First-principles data

Compound, Space group, Theory, ρλ along the worst axis [×10⁻¹⁶ Ω m²]
Zn11IrMg17, Cm, r²SCAN, 21.2